a 4-atom Re cluster on Cu(111), lowest flat-lying form by r2SCAN+rVV10 => shortest Re-Re bond length in the cluster 2.31 angstrom, minimum distance to surface Cu atoms 2.52 angstrom, Q_Bader of the cluster 0.26 e, Hirshfeld net spin population N↑ − N↓ of the cluster 0.0 Bohr magnetons, adhesion energy relative to the free cluster frozen in its supported geometry (positive = bound) 9.89 eV
adsorbed Re cluster of size n = 3 on Rh(111), energetically preferred 3D or upright adsorption geometry by PBEsol => shortest Re-Re bond length in the cluster 2.29 angstrom, minimum distance to surface Rh atoms 2.38 angstrom, Q_Bader of the cluster 0.70 e, Hirshfeld net spin population N↑ − N↓ of the cluster 0.2 Bohr magnetons, adhesion energy relative to the free cluster frozen in its supported geometry (positive = bound) 9.99 eV
a 6-atom Re cluster on β-Si3N4(10-10) with 4.5 NH2 and 4.5 NH per nm², lowest flat-lying form by r2SCAN+rVV10 => shortest Re-Re bond length in the cluster 2.19 angstrom, minimum distance to surface N atoms 2.15 angstrom, Q_Bader of the cluster -0.05 e, Hirshfeld net spin population N↑ − N↓ of the cluster 1.9 Bohr magnetons, adhesion energy relative to the free cluster frozen in its supported geometry (positive = bound) 4.78 eV
6-atom rhenium nucleus on the clean GaAs(110) surface, energetically preferred flat adsorption geometry by r2SCAN+rVV10 (remark: the flat form isn't level) => shortest Re-Re bond length in the cluster 2.34 angstrom, minimum distance to surface As atoms 2.46 angstrom, Q_Bader of the cluster 0.55 e, Hirshfeld net spin population N↑ − N↓ of the cluster 1.5 Bohr magnetons, adhesion energy relative to the free cluster frozen in its supported geometry (positive = bound) 9.85 eV